Relaxed structures from a DFT study of interstitial O near the interface of monoclinic HfO2(001) on amorphous SiO2

They can include metastable forms and reference structures, such as a clean host or a free molecule. Learned potentials proposed many of the starting structures, and made any amorphous part.

A periodic cell (Hf50O179Si39), relaxed in HSE06:
268
Lattice="11.4649 0 0 0.1224 11.5557 0 0 0 26.6217" pbc="T T T"
O 3.395 11.28 0.031
O 10.763 1.655 0.118
O 2.856 8.619 0.076
O 7.936 8.806 0.085
O 0.452 4.117 0.151
O 1.182 6.729 0.213
O 6.268 4.183 0.287
O 0.577 9.307 0.516
O 9.638 5.357 0.556
O 7.444 0.322 0.656
Hf 5.672 11.442 0.695
O 5.432 7.028 0.811
Hf 9.99 9.028 0.945
Hf 3.518 6.783 0.958
Hf 0.939 2.294 1.325
Hf 7.85 4.522 1.275
Hf 9.183 0.814 1.37
Hf 4.904 3.304 1.441
Hf 2.402 10.12 1.515
Hf 0.107 5.622 1.601
Hf 6.83 8.002 1.674
O 1.188 0.299 1.785
O 8.393 2.714 1.803
O 3.626 4.893 1.804
O 5.898 9.751 1.894
O 10.62 7.389 2.016
O 3.092 2.23 2.261
O 5.556 1.532 2.443
O 10.143 10.709 2.373
O 7.759 6.197 2.494
O 0.933 3.886 2.635
O 3.302 8.399 2.572
O 8.616 8.701 2.723
O 3.915 10.973 2.721
O 10.846 1.787 2.776
O 6.357 4.047 2.833
O 1.688 6.372 2.815
O 10.305 5.15 3.25
O 8.203 0.591 3.286
O 1.267 9.78 3.28
O 3.586 2.965 3.405
O 5.909 7.604 3.514
Hf 0.221 0.036 3.644
Hf 7.172 2.279 3.71
Hf 9.498 7.011 3.723
Hf 4.857 9.358 3.73
Hf 2.542 4.796 3.772
Hf 3.98 0.993 4.031
Hf 1.775 8.023 4.141
Hf 8.68 10.33 4.091
Hf 10.861 3.384 4.184
Hf 6.335 5.721 4.202
O 1.954 0.821 4.416
O 8.869 3.075 4.53
O 4.329 5.41 4.498
O 6.667 10.068 4.463
O 11.24 7.6 4.575
O 10.551 10.588 5.043
O 5.887 1.326 5.06
O 8.223 5.965 5.142
O 1.321 3.696 5.15
O 3.657 8.29 5.173
O 4.378 10.768 5.316
O 11.18 1.505 5.362
O 6.608 3.804 5.396
O 2.07 6.129 5.422
O 8.964 8.414 5.385
O 3.617 2.053 5.908
O 1.371 9.018 5.935
O 8.294 11.326 5.931
O 10.502 4.415 5.987
O 5.965 6.62 6.069
Hf 1.617 1.767 6.3
Hf 6.303 10.993 6.295
Hf 8.487 4.082 6.364
Hf 3.947 6.388 6.397
Hf 10.861 8.649 6.353
Hf 9.919 0.448 6.717
Hf 5.326 2.771 6.727
Hf 0.772 5.09 6.826
Hf 7.715 7.377 6.809
Hf 3.12 9.687 6.76
O 8.978 2.259 7.143
O 6.726 9.15 7.111
O 2.153 11.474 7.053
O 4.37 4.557 7.151
O 11.325 6.888 7.253
O 10.889 10.305 7.649
O 6.219 1.072 7.673
O 1.661 3.375 7.739
O 8.581 5.682 7.788
O 4.012 7.984 7.778
O 4.794 10.545 7.924
O 0.116 1.31 7.965
O 7.031 3.649 8.005
O 2.46 5.941 8.048
O 9.362 8.218 8.046
O 8.837 0.104 8.525
O 4.29 2.454 8.549
O 2.023 9.325 8.516
O 11.167 4.731 8.639
O 6.674 7.059 8.693
Hf 7.919 1.892 8.911
Hf 5.678 8.829 8.947
Hf 1.097 11.136 8.886
Hf 3.332 4.227 8.988
Hf 10.235 6.537 9.088
Hf 4.711 0.618 9.294
Hf 0.17 2.91 9.393
Hf 9.386 9.86 9.368
Hf 7.109 5.227 9.451
Hf 2.497 7.576 9.469
O 2.715 0.28 9.674
O 7.401 9.556 9.74
O 9.647 2.456 9.878
O 5.103 4.915 9.871
O 0.537 7.12 9.936
O 11.264 10.158 10.207
O 6.596 0.861 10.263
O 2.032 3.199 10.324
O 8.971 5.391 10.406
O 4.434 7.759 10.4
O 7.344 3.309 10.541
O 5.145 10.248 10.516
O 0.476 1.012 10.564
O 2.841 5.62 10.647
O 9.704 7.923 10.747
O 4.326 1.637 11.076
O 2.116 8.843 11.121
O 8.979 10.966 11.149
O 11.261 3.883 11.268
Hf 2.332 1.226 11.54
O 6.723 6.135 11.528
Hf 9.224 3.637 11.596
Hf 4.717 5.939 11.639
Hf 7.07 10.472 11.615
Hf 0.121 8.252 11.73
Hf 6.137 2.213 11.804
Hf 10.767 11.544 11.845
Hf 3.862 9.477 11.906
Hf 1.562 4.606 12.049
O 3.024 11.149 12.346
Hf 8.413 7.042 12.411
O 7.531 8.774 12.389
O 5.017 3.873 12.497
O 1.469 6.877 12.589
O 11.023 9.842 12.713
O 9.643 1.661 12.803
O 7.211 0.683 12.884
O 2.551 2.904 12.862
O 7.622 3.08 13.05
O 4.01 7.716 13.005
O 9.351 4.955 13.091
O 5.454 10.521 13.094
O 0.696 0.655 13.172
O 10.486 7.077 13.205
O 3.295 5.398 13.283
O 4.791 1.617 13.605
Si 4.008 3.125 13.555
Si 2.724 6.89 13.603
Si 8.255 1.713 13.652
O 0.475 4.786 13.667
Si 10.584 5.58 13.955
Si 5.033 0.069 14.242
O 1.605 9.822 14.282
O 8.057 6.921 14.382
Si 0.823 11.278 14.483
O 3.914 3.532 15.068
O 2.314 7.41 15.079
O 10.778 11.003 15.057
O 3.913 11.097 15.083
O 8.205 1.684 15.273
O 6.144 0.251 15.385
O 10.386 5.345 15.548
Si 1.626 8.802 15.554
O 8.974 9.076 15.57
O 1.494 0.396 15.746
Si 8.223 7.64 15.799
O 11.549 8.648 15.987
Si 10.354 9.759 16.018
Si 6.899 1.382 16.239
Si 2.898 11.136 16.323
O 6.008 2.733 16.449
Si 4.619 3.581 16.507
O 6.773 7.84 16.458
O 2.48 9.599 16.686
O 4.791 5.152 16.811
O 9.028 6.858 16.997
Si 10.243 5.804 17.09
O 3.537 2.963 17.519
O 10.216 10.329 17.502
O 3.406 0.325 17.593
O 0.153 6.507 17.566
O 7.222 0.759 17.689
O 4.572 7.692 17.691
Si 6.083 8.295 17.828
O 6.322 9.881 17.91
Si 4.196 6.133 17.961
O 2.616 5.961 18.137
O 9.998 4.647 18.241
Si 3.085 1.7 18.399
O 1.512 1.727 18.723
Si 7.044 11.079 18.722
Si 1.19 6.323 18.782
Si 10.065 10.576 19.073
O 6.642 7.665 19.228
O 4.953 5.645 19.297
O 10.758 0.356 19.442
O 8.474 10.691 19.386
O 1.309 7.676 19.63
O 3.997 1.749 19.713
Si 10.688 4.348 19.714
O 0.633 5.147 19.737
Si 0.391 1.451 19.864
O 10.733 9.355 19.899
O 5.974 11.419 19.871
O 11.007 2.805 20.022
Si 6.124 6.405 20.097
O 7.355 5.413 20.359
O 1.801 10.087 20.404
Si 0.707 8.885 20.484
Si 4.828 0.784 20.7
O 9.764 4.825 20.956
O 1.194 0.955 21.201
O 5.449 6.788 21.529
Si 2.209 11.18 21.542
O 3.807 11.49 21.499
O 5.815 1.68 21.594
Si 8.3 4.978 21.595
O 5.201 4.156 22.03
O 0.507 8.456 22.036
O 7.722 3.569 22.209
Si 6.224 2.969 22.454
Si 5.007 5.659 22.603
O 8.26 6.169 22.721
O 1.772 10.51 22.959
O 3.514 5.799 23.134
Si 0.725 9.324 23.386
O 5.975 5.782 23.894
O 10.764 9.873 23.892
O 6.028 2.465 23.989
Si 7.349 6.585 24.015
O 7.021 8.142 24.269
O 9.969 0.75 24.365
O 1.628 4.797 24.44
O 8.238 10.352 24.445
O 3.621 1.214 24.467
O 11.444 2.841 24.498
Si 3.175 5.141 24.584
O 1.28 8.399 24.591
O 10.606 5.328 24.775
Si 9.747 10.772 24.753
Si 4.715 2.35 24.919
O 4.006 3.785 24.891
O 1.065 0.446 25.134
Si 0.314 4.277 25.141
Si 11.201 1.408 25.162
O 8.127 6.059 25.338
Si 7.24 9.392 25.289
Si 2.576 0.822 25.661
O 3.508 6.141 25.754
Si 9.682 6.199 25.759
O 5.949 10.222 25.755
O 10.187 7.693 25.98
Si 1.349 8.21 26.185
O 9.911 10.728 26.377
O 5.071 1.879 26.459
O 2.273 2.166 26.506

A periodic cell (Hf50O179Si39), relaxed in HSE06:
268
Lattice="11.4649 0 0 0.1224 11.5557 0 0 0 26.6217" pbc="T T T"
O 2.873 8.69 0.04
O 10.535 1.817 0.108
O 0.52 4.085 0.062
O 7.956 8.849 0.105
O 3.474 11.312 0.08
O 1.227 6.753 0.217
O 6.168 4.215 0.343
O 2.743 2.24 0.49
O 9.633 5.301 0.53
O 0.585 9.312 0.511
O 7.454 0.287 0.6
O 5.519 7.124 0.578
Hf 3.615 6.862 0.744
Hf 5.689 11.421 0.666
O 3.261 4.76 1.001
Hf 9.998 9.012 0.968
Hf 0.801 2.245 1.239
Hf 7.788 4.492 1.277
Hf 9.13 0.787 1.395
Hf 4.754 3.222 1.393
Hf 2.399 10.11 1.547
Hf 0.158 5.588 1.59
Hf 6.819 8.005 1.67
O 1.185 0.314 1.786
O 8.325 2.677 1.82
O 5.859 9.755 1.891
O 10.645 7.352 2.009
O 3.994 5.237 2.171
O 5.444 1.46 2.352
O 10.124 10.687 2.395
O 7.729 6.178 2.466
O 3.259 8.365 2.525
O 0.903 3.771 2.575
O 8.619 8.661 2.717
O 10.811 1.741 2.751
O 3.839 10.973 2.789
O 6.34 3.997 2.856
O 1.645 6.222 2.891
O 3.505 2.904 3.171
O 10.303 5.104 3.213
O 8.126 0.538 3.266
O 1.239 9.74 3.273
O 5.825 7.552 3.439
Hf 0.205 0.003 3.656
Hf 7.154 2.275 3.7
Hf 9.495 6.961 3.707
Hf 4.816 9.351 3.732
Hf 2.579 4.637 3.82
Hf 3.95 1.091 4.004
Hf 1.762 7.941 4.116
Hf 8.656 10.294 4.097
Hf 10.84 3.351 4.162
Hf 6.298 5.689 4.188
O 1.927 0.81 4.41
O 8.851 3.023 4.526
O 6.645 9.995 4.467
O 4.326 5.317 4.599
O 11.223 7.549 4.575
O 5.838 1.318 5.022
O 10.531 10.556 5.046
O 1.278 3.639 5.142
O 8.2 5.931 5.114
O 3.63 8.246 5.146
O 11.15 1.467 5.349
O 4.367 10.724 5.343
O 6.608 3.775 5.411
O 8.953 8.381 5.376
O 2.068 6.069 5.458
O 3.58 2.098 5.871
O 1.358 8.976 5.912
O 8.265 11.315 5.909
O 10.483 4.4 5.958
O 5.953 6.629 6.043
Hf 1.586 1.737 6.296
Hf 10.852 8.62 6.344
Hf 6.268 10.959 6.288
Hf 8.473 4.059 6.362
Hf 3.933 6.354 6.415
Hf 9.891 0.419 6.712
Hf 5.306 2.758 6.723
Hf 3.101 9.655 6.739
Hf 0.75 5.065 6.822
Hf 7.698 7.355 6.796
O 2.141 11.449 7.044
O 8.97 2.24 7.145
O 6.722 9.135 7.118
O 4.393 4.549 7.202
O 11.315 6.863 7.257
O 10.871 10.28 7.642
O 6.196 1.055 7.652
O 1.641 3.354 7.731
O 8.563 5.661 7.776
O 3.996 7.97 7.774
O 4.78 10.519 7.931
O 0.099 1.285 7.955
O 7.02 3.623 8.011
O 9.35 8.193 8.042
O 2.448 5.912 8.069
O 8.811 0.076 8.514
O 4.254 2.418 8.53
O 1.997 9.297 8.505
O 11.138 4.705 8.632
O 6.65 7.03 8.681
Hf 7.905 1.871 8.909
Hf 5.665 8.809 8.946
Hf 1.084 11.11 8.878
Hf 3.321 4.204 8.999
Hf 10.222 6.517 9.083
Hf 4.696 0.595 9.287
Hf 0.154 2.888 9.386
Hf 7.089 5.206 9.449
Hf 9.372 9.834 9.362
Hf 2.484 7.558 9.466
O 2.701 0.248 9.673
O 7.389 9.528 9.742
O 9.632 2.43 9.879
O 5.091 4.878 9.892
O 0.524 7.095 9.939
O 11.25 10.135 10.202
O 6.579 0.843 10.255
O 2.012 3.176 10.321
O 8.953 5.378 10.405
O 4.42 7.736 10.398
O 7.335 3.289 10.541
O 5.136 10.227 10.518
O 0.462 0.989 10.552
O 2.832 5.597 10.659
O 9.691 7.91 10.738
O 4.312 1.629 11.065
O 2.106 8.832 11.116
O 8.967 10.953 11.139
O 11.247 3.868 11.262
Hf 2.317 1.206 11.531
O 6.709 6.12 11.527
Hf 9.212 3.62 11.594
Hf 4.704 5.919 11.649
Hf 7.061 10.452 11.611
Hf 0.114 8.241 11.724
Hf 6.124 2.197 11.8
Hf 10.753 11.528 11.837
Hf 3.852 9.461 11.905
Hf 1.549 4.587 12.047
O 3.027 11.138 12.349
Hf 8.41 7.026 12.389
O 7.526 8.756 12.385
O 5.006 3.854 12.512
O 1.461 6.871 12.593
O 11.014 9.832 12.713
O 9.633 1.645 12.801
O 7.201 0.668 12.881
O 2.537 2.885 12.852
O 7.611 3.065 13.046
O 4.003 7.702 13.006
O 9.343 4.937 13.091
O 5.457 10.5 13.093
O 0.696 0.652 13.15
O 10.483 7.06 13.181
O 3.281 5.386 13.295
O 4.778 1.591 13.596
Si 8.245 1.699 13.649
Si 3.99 3.095 13.553
Si 2.715 6.88 13.607
O 0.464 4.771 13.664
Si 10.577 5.572 13.945
Si 5.035 0.049 14.239
O 1.605 9.828 14.277
O 8.087 6.919 14.369
Si 0.833 11.289 14.47
O 3.868 3.476 15.072
O 2.308 7.416 15.081
O 10.792 11.029 15.057
O 3.925 11.054 15.081
O 8.2 1.677 15.271
O 6.136 0.257 15.389
O 10.397 5.364 15.543
O 8.978 9.108 15.542
Si 1.62 8.81 15.55
O 1.518 0.417 15.718
Si 8.247 7.662 15.77
O 11.541 8.661 15.976
Si 10.356 9.782 16.008
Si 6.889 1.394 16.235
Si 2.905 11.139 16.311
O 6.006 2.754 16.425
O 6.787 7.863 16.406
Si 4.609 3.59 16.488
O 4.764 5.175 16.731
O 2.459 9.613 16.692
O 9.056 6.904 16.982
Si 10.269 5.844 17.079
O 3.563 2.992 17.55
O 10.214 10.342 17.498
O 3.423 0.346 17.568
O 0.186 6.539 17.551
O 7.199 0.791 17.7
O 4.6 7.716 17.658
Si 6.111 8.319 17.78
Si 4.227 6.154 17.911
O 6.345 9.904 17.875
O 2.653 6.004 18.142
O 10.025 4.692 18.235
Si 3.099 1.708 18.391
O 1.524 1.729 18.707
Si 7.041 11.094 18.719
Si 1.222 6.367 18.77
Si 10.07 10.606 19.068
O 5.04 5.637 19.204
O 6.703 7.683 19.16
O 10.761 0.388 19.433
O 8.478 10.722 19.383
O 1.328 7.726 19.615
O 3.994 1.731 19.716
Si 10.73 4.388 19.696
O 0.675 5.184 19.723
Si 0.402 1.479 19.851
O 10.755 9.4 19.906
O 5.953 11.384 19.871
O 11.034 2.841 19.996
Si 6.189 6.416 20.018
O 7.423 5.437 20.308
O 1.826 10.128 20.448
Si 0.73 8.926 20.483
Si 4.834 0.779 20.703
O 9.824 4.868 20.95
O 1.197 1.002 21.201
O 5.487 6.817 21.429
O 5.86 1.685 21.547
Si 8.349 5.003 21.558
Si 2.205 11.235 21.582
O 3.81 11.537 21.561
O 5.28 4.186 21.924
O 0.54 8.486 22.034
O 7.782 3.577 22.149
Si 6.276 2.993 22.372
Si 5.045 5.684 22.495
O 8.287 6.183 22.689
O 3.524 5.752 22.962
O 1.714 10.604 23.012
Si 0.729 9.341 23.391
O 5.975 5.849 23.81
O 6.05 2.524 23.913
O 10.76 9.833 23.923
Si 7.375 6.603 23.98
O 10.104 0.714 24.339
O 7.111 8.166 24.251
O 11.298 2.957 24.425
O 1.694 4.739 24.372
Si 3.214 5.227 24.47
O 8.269 10.409 24.488
O 3.545 1.448 24.59
O 1.296 8.413 24.583
O 10.683 5.461 24.759
Si 9.792 10.772 24.791
Si 4.79 2.483 24.905
O 4.114 3.94 24.91
Si 0.335 4.351 25.072
Si 11.118 1.581 25.203
O 8.134 6.026 25.295
Si 7.273 9.408 25.293
O 3.48 6.415 25.467
O 1.133 0.973 25.612
O 5.949 10.199 25.719
Si 9.672 6.198 25.772
Si 2.752 1.061 25.954
O 10.157 7.697 26.012
Si 1.364 8.229 26.176
O 5.214 1.893 26.379
O 9.969 10.754 26.408

A periodic cell (Hf50O179Si39, charge -2), relaxed in HSE06:
268
Lattice="11.4649 0 0 0.1224 11.5557 0 0 0 26.6217" pbc="T T T"
O 3.427 11.259 0.016
O 2.888 8.582 0.125
O 7.95 8.789 0.092
O 10.836 1.638 0.191
O 0.548 4.114 0.222
O 6.348 4.134 0.25
O 1.178 6.724 0.203
O 0.61 9.316 0.537
O 9.679 5.36 0.565
O 7.484 0.312 0.7
Hf 5.709 11.432 0.728
O 5.391 6.982 0.969
Hf 10.022 9.024 0.978
Hf 3.455 6.746 1.109
Hf 7.893 4.516 1.288
Hf 9.239 0.836 1.41
Hf 4.952 3.248 1.376
Hf 1.145 2.283 1.456
Hf 2.458 10.12 1.56
Hf 0.167 5.612 1.672
Hf 6.834 7.995 1.698
O 1.241 0.27 1.827
O 8.443 2.717 1.814
O 3.732 4.789 1.832
O 5.912 9.753 1.888
O 10.662 7.391 2.032
O 5.553 1.571 2.409
O 10.174 10.709 2.393
O 2.997 2.44 2.519
O 7.778 6.21 2.481
O 3.355 8.418 2.597
O 0.912 3.919 2.712
O 1.848 6.313 2.741
O 8.644 8.711 2.716
O 3.959 11.05 2.703
O 10.92 1.768 2.802
O 6.39 4.063 2.795
O 8.239 0.616 3.316
O 10.285 5.142 3.25
O 1.309 9.731 3.314
O 6.029 7.694 3.584
Hf 7.162 2.305 3.724
Hf 2.808 4.39 3.72
Hf 9.496 7.002 3.722
Hf 4.869 9.416 3.739
Hf 0.36 11.545 3.672
Hf 3.902 1.187 4.041
Hf 1.817 7.902 4.129
Hf 8.68 10.337 4.099
Hf 10.889 3.365 4.195
Hf 6.31 5.744 4.176
O 4.301 5.716 4.359
O 6.679 10.121 4.446
O 1.924 0.818 4.456
O 8.882 3.071 4.524
O 4.207 3.187 4.53
O 11.248 7.559 4.567
O 5.913 1.281 5.038
O 8.226 5.977 5.139
O 10.56 10.543 5.065
O 1.353 3.565 5.187
O 3.654 8.295 5.168
O 4.362 10.73 5.314
O 11.13 1.463 5.376
O 6.649 3.817 5.36
O 2.047 6.062 5.419
O 8.963 8.412 5.377
O 8.293 11.303 5.95
O 10.521 4.413 5.979
O 1.378 8.908 5.954
O 5.965 6.567 6.092
O 3.58 1.613 6.236
Hf 8.482 4.092 6.337
Hf 3.918 6.423 6.328
Hf 10.868 8.63 6.334
Hf 6.259 11.041 6.268
Hf 1.571 1.718 6.354
Hf 5.18 2.809 6.545
Hf 9.897 0.433 6.718
Hf 3.097 9.687 6.726
Hf 0.796 5.075 6.791
Hf 7.698 7.39 6.784
O 1.95 11.343 7.014
O 8.969 2.262 7.133
O 4.257 4.56 7.064
O 6.689 9.155 7.084
O 11.299 6.863 7.247
O 6.203 1.11 7.639
O 10.847 10.282 7.673
O 1.645 3.365 7.769
O 8.575 5.7 7.777
O 3.995 7.989 7.765
O 4.763 10.569 7.909
O 0.087 1.309 7.99
O 7.024 3.691 7.962
O 9.341 8.216 8.046
O 2.425 5.958 8.055
O 8.813 0.119 8.54
O 2.023 9.319 8.543
O 4.354 2.548 8.565
O 11.145 4.726 8.641
O 6.666 7.082 8.689
Hf 7.862 1.916 8.85
Hf 5.65 8.846 8.905
Hf 1.063 11.102 8.881
Hf 3.309 4.239 8.959
Hf 10.22 6.529 9.056
Hf 4.689 0.674 9.213
Hf 9.359 9.865 9.345
Hf 0.137 2.915 9.383
Hf 7.09 5.234 9.389
Hf 2.475 7.567 9.445
O 2.681 0.349 9.599
O 7.375 9.565 9.723
O 5.08 4.98 9.827
O 9.607 2.474 9.868
O 0.509 7.13 9.933
O 6.565 0.864 10.234
O 11.23 10.132 10.225
O 2.005 3.211 10.329
O 8.935 5.399 10.397
O 4.405 7.771 10.392
O 7.295 3.325 10.505
O 5.113 10.258 10.489
O 0.445 1.003 10.572
O 2.814 5.622 10.644
O 9.67 7.918 10.759
O 4.301 1.636 11.051
O 2.084 8.847 11.126
O 8.95 10.961 11.153
O 11.23 3.892 11.269
Hf 2.314 1.243 11.493
O 6.7 6.151 11.54
Hf 9.186 3.657 11.554
Hf 4.703 5.963 11.601
Hf 7.036 10.476 11.577
Hf 0.093 8.266 11.711
Hf 6.108 2.218 11.755
Hf 10.737 11.542 11.84
Hf 3.833 9.484 11.868
Hf 1.538 4.609 12.022
O 2.978 11.157 12.304
Hf 8.39 7.056 12.376
O 7.497 8.784 12.384
O 4.99 3.879 12.453
O 1.439 6.884 12.58
O 11.004 9.85 12.733
O 9.611 1.652 12.797
O 7.165 0.689 12.866
O 2.524 2.907 12.856
O 7.59 3.087 13.015
O 3.985 7.736 12.996
O 9.33 4.954 13.083
O 5.415 10.529 13.074
O 0.65 0.665 13.188
O 10.464 7.083 13.206
O 3.279 5.407 13.265
Si 3.987 3.145 13.518
O 4.761 1.633 13.591
Si 8.217 1.72 13.616
Si 2.705 6.895 13.576
O 0.462 4.791 13.662
Si 10.568 5.581 13.93
Si 5 0.083 14.209
O 1.582 9.827 14.281
O 8.034 6.924 14.375
Si 0.78 11.273 14.476
O 3.93 3.571 15.034
O 2.301 7.405 15.064
O 10.747 10.991 15.087
O 3.877 11.118 15.058
O 8.163 1.696 15.244
O 6.101 0.253 15.372
O 10.377 5.345 15.533
Si 1.611 8.793 15.535
O 8.949 9.066 15.605
O 1.452 0.386 15.751
Si 8.2 7.622 15.791
O 11.537 8.627 15.979
Si 10.341 9.736 16.03
Si 6.87 1.381 16.211
Si 2.868 11.129 16.297
O 5.978 2.726 16.462
Si 4.594 3.583 16.486
O 6.753 7.816 16.467
O 2.468 9.588 16.671
O 4.774 5.144 16.841
O 8.997 6.832 16.996
Si 10.226 5.794 17.069
O 3.482 2.954 17.463
O 10.229 10.276 17.53
O 3.377 0.312 17.576
O 0.119 6.515 17.574
O 7.222 0.751 17.657
O 4.549 7.696 17.69
Si 6.063 8.293 17.826
O 6.313 9.878 17.893
Si 4.171 6.139 17.97
O 2.589 5.978 18.132
O 9.996 4.623 18.213
Si 3.052 1.695 18.358
O 1.482 1.722 18.701
Si 7.034 11.081 18.696
Si 1.163 6.332 18.781
Si 10.053 10.563 19.089
O 6.603 7.685 19.243
O 4.909 5.673 19.325
O 10.736 0.354 19.44
O 8.457 10.69 19.376
O 1.274 7.677 19.643
O 3.975 1.766 19.664
Si 10.677 4.341 19.691
O 0.623 5.138 19.723
O 5.957 11.435 19.833
Si 0.375 1.446 19.855
O 10.992 2.8 20.015
O 10.715 9.366 19.955
Si 6.09 6.424 20.119
O 7.33 5.434 20.345
O 1.796 10.089 20.403
Si 0.7 8.889 20.516
Si 4.817 0.814 20.655
O 9.745 4.836 20.915
O 1.188 0.958 21.184
O 5.81 1.735 21.511
Si 2.212 11.189 21.536
O 3.807 11.517 21.463
Si 8.291 5.002 21.573
O 5.44 6.806 21.557
O 5.19 4.186 22.051
O 0.538 8.462 22.068
O 7.716 3.59 22.177
Si 6.219 2.988 22.427
Si 5.027 5.684 22.659
O 8.287 6.199 22.682
O 1.801 10.524 22.954
O 3.56 5.855 23.241
Si 0.757 9.342 23.42
O 6.049 2.413 23.931
O 6.049 5.781 23.902
O 10.795 9.901 23.893
Si 7.414 6.604 24.014
O 7.063 8.154 24.264
O 10.007 0.767 24.419
O 3.632 1.202 24.441
O 1.699 4.737 24.47
O 8.279 10.355 24.455
O 11.463 2.85 24.568
O 1.328 8.433 24.619
Si 3.227 5.129 24.67
O 10.708 5.347 24.82
Si 9.782 10.786 24.787
Si 4.747 2.314 24.887
O 4.096 3.775 24.869
O 1.099 0.452 25.152
Si 11.237 1.417 25.245
Si 0.386 4.27 25.221
O 8.213 6.061 25.302
Si 7.278 9.4 25.308
Si 2.612 0.818 25.673
Si 9.754 6.209 25.785
O 5.985 10.231 25.751
O 3.535 6.061 25.889
O 10.215 7.72 25.982
Si 1.381 8.213 26.222
O 5.127 1.835 26.407
O 9.942 10.716 26.398
O 2.36 2.175 26.508
